First-principles data

Crystal & Symmetry & Theory & Remark & E$_{mix}$ (ref. InP and GaP, both Fm$\bar{3}$m) [meV atom⁻¹] \\
\hline
In3GaP4 & Pm-3m & PET-MAD-S 1.6 (machine-learned potential) & doubtful: the cell and its end members may not have kept one structure & 33.94 \\